{"compound": "BiTeSe", "space_group": "C2/m", "method": "r²SCAN+D4", "magnetic moment [μB per atom]": 0.0}
{"compound": "ordered Mg0.75Cd0.25Se", "space_group": "P-43m", "method": "G0W0 with spin-orbit coupling", "computed band gap [eV]": 3.7}
{"compound": "BaZrO3 (barium zirconate)", "space_group": "I4/mcm", "method": "the study of doping limits (r²SCAN, against HSE06's band edges)", "n-type doping limit below the conduction-band bottom [eV]": -0.67, "p-type doping limit above the valence-band top [eV]": 0.89}
{"compound": "Fe5Ga3Ge2(112)", "space_group": "Cmcm", "method": "DFT (r2SCAN)", "surface energy [J/m²]": 1.5}
{"compound": "La2HgSb4", "space_group": "P-4m2", "method": "r²SCAN+rVV10", "shear modulus [GPa]": 27, "Young's modulus [GPa]": 70}
{"compound": "FeB-type TiSi", "space_group": "Pnma", "system": "(210) surface", "method": "RPBE", "adsorption energy of whole H2 in RPBE [eV]": -0.17}
{"compound": "La2AlGe2", "space_group": "Immm", "method": "r²SCAN+rVV10", "magnetic moment [μB per atom]": 0.1}
{"compound": "Mg2Sn2(SO4)5(SeO4)", "space_group": "P1", "method": "r²SCANh", "computed least direct gap [eV]": 4.81, "computed band gap with spin-orbit coupling [eV]": 4.80, "density [g/cm³]": 3.28, "energy above competing phases [meV/atom]": 7}
{"compound": "ZnGeAsP", "space_group": "I212121", "method": "r²SCAN+rVV10", "formation energy [eV per atom]": -0.2}
{"compound": "ScCo2Ga3", "space_group": "Cmcm", "method": "r²SCAN+rVV10", "remark": "the magnetic order is undecided", "magnetic moment [μB per atom]": 0.0}
{"compound": "CaBi16Ni7O48", "space_group": "C2/m", "method": "r²SCAN+U", "bulk modulus [GPa]": 148}
{"compound": "ZnSc2S4", "space_group": "Fd-3m", "method": "hybrid DFT (HSE06)", "computed least direct gap [eV]": 1.54, "measured": "band gap = 2.1 eV (spinel)"}